BaYSe2F [P4/mmm, no. 123] (-3% biaxial strain in the (001) plane) was studied in rev-vdW-DF2, where its strain energy equals 24.95 meV/atom and its mean in-plane stress σ∥ (positive = tensile) equals -5.196 GPa. Within HSEsol, Ag2Sn [P-1, no. 2] is found to have an atomic volume of 19.2 Å³/atom. Within r²SCAN, K3WS4 [I-43m] is found to have a density of states N(E) averaged over approximately EF ± 0.4 eV of 0.543 states/eV per atom. B1 barium monoxide (+1.5% shear strain between [001] and [110]) was studied in DD-PBE0, where its calculated direct band gap equals 3.942 eV. Experiment gives unstrained BaO (NaCl type, Fm-3m) a smallest direct gap of 3.98 eV (single crystal, 2 K, direct gap at X point). Within r²SCAN, Li2SrO2 [P-3m1, no. 164] is found to have an atomic volume of 12.0 Å³/atom. Within HSE06, Ag2CuVTe4 [P-42m, no. 111] is found to have a calculated band gap of 1.20 eV. Li2HgBr2I2 [P1, no. 1] was studied in PET-OMat-S (machine-learned potential), where its bulk modulus K equals 11 GPa. Hf2Zr2S3Se5 [P3m1, no. 156] (+1.5% biaxial strain in the (0001) plane) was studied in HISS, where its calculated band gap equals 1.50 eV.